First-principles data

[Ta(C7H4O3)(OH)3(H2O)] in water, distorted octahedral, singlet, ligand bound by 1 carboxyl O and 1 phenolic O; ligand, in any protonation state: salicylate by ωB97M-V/SMD//B3LYP-D4 with no outer waters -> E_HOMO -8.699 eV, E(LUMO) (may correspond to a diffuse state) 0.352 eV, solvation energy from a continuum solvent model -146.2 kJ mol⁻¹, dipole magnitude 12.85 D